First-principles data

Calculations on InGa2AlAs2P2 [P2] with PBEsol+D3(BJ) yield a mixing enthalpy with respect to P-42m InGa₂AlP₄ and P-42m InGa₂AlAs₄ of 6.721 meV/atom.